V4AlC3 MAX phase: calculated and measured properties

Lattice constant c: calculated: PBE 22.79 Å | measured: 22.74 Å
Lattice constant a: calculated: PBE 2.922 Å | measured: 2.93 Å
Density: calculated: r2SCAN 5.33 g/cm³; PBE 5.239 g/cm³; OFR2 5.35 g/cm³ | measured: 5.16 g/cm³ (theoretical density from lattice parameters)